According to DFT-r2SCAN, Fe3Co4Ir (P4/mmm, #123) has a magnetisation μ0M of 2.15 T and a spin polarization at EF of -61 %.
At the r2SCAN+U+rVV10 level, TlVSbI6 (P312) shows an electron effective mass mn* (density of states) of 3.3 m_e, a conduction band effective density of states Nc at room temperature of 1.5e+20 cm^-3, a CB1–CB2 separation within the CBM spin channel of 0.00 eV, an effective mass of a hole (m*h) of 7.3 m_e, a valence-band density-of-states effective mass of 6.8 m_e and an effective density of states for holes at room temperature of 4.5e+20 cm^-3.